DFT results

B3N2P (space group P3m1) by GGA-PBE → density of states within about 0.2 eV of the Fermi energy 0.053 states/eV per atom
zinc-blende SnC (space group F-43m) by GGA-PBE (remark: doubtful) → static ε$_{r}$ 15.2
B2 NiAl, (110) facet, slab thickness = 6.1 Å by GGA-PBEsol (remark: doubtful: it includes the strain energy of another functional's geometry) → surface energy σ 1.84 J/m²
Al4N3P (space group P3m1), S substituting for P, 1 in 4 by PET-MAD-S 1.6 (machine-learned potential) → ΔE$_{sub}$ -1.39 eV
monoclinic SnSi$_{2}$Ge$_{2}$ (space group Cm) by MACE-MPA-0 (machine-learned potential) → average volume per atom 24.0 Å³ per atom
trigonal Al$_{2}$PAs (space group P3m1) by DFT-LDA → average volume per atom 21.3 Å³ per atom
Fe, (111) thin film, around 12 Å in thickness by GGA-PBEsol → density of states within about 0.2 eV of the Fermi energy 1.214 states/eV per atom, spin polarization near the Fermi level 18.46 %, largest local spin magnetic moment μ$_{spin}$ 2.733 μ_B
orthorhombic TiSnO$_{4}$ (space group Cmmm), (010) facet, slab thickness = 10.1 Å by rev-vdW-DF2 → IP 7.35 eV